* CsKUBr6 (F-43m): PBEsol+U+SOC (remark: doubtful: it includes the strain energy of another functional's geometry) formation energy referenced to the Fm-3m phases of Cs2UBr6 and K2UBr6 1.298 meV per atom